With PBEsol on r2SCAN+rVV10 geometries, we obtain for a free-standing (100) film of 8 cation layers cut from tetragonal (P42/nmc) HfO2 (indexed on a 3.6 × 3.6 × 5.2 Å cell, with 1 × (O added as a peroxide) on each face per 37 Å² cell) (remark: not checked against measurements; it may have no barrier to the lower form; rough, as the bare film leaves this phase; only metastable) an energy to add oxygen from O2 to the adsorbate-free film as peroxide, per added atom (negative if downhill) of 0.733 eV.

With HSE06 on r2SCAN+rVV10 geometries, we obtain for a substrate-free ZrO2 film with a thickness of 3 cation layers, cut parallel to the (001) plane of the polar Pca21 crystal (polar axis [001], adsorbed species: OH⁻ (positive face) and H⁺ (negative face), 1 each per 27 Å²) (remark: not checked against measurements; rough, as the bare film leaves this phase) a H2O adsorption energy per pair of charges placed on the faces, relative to the clean slab (negative if exothermic) of -0.344 eV.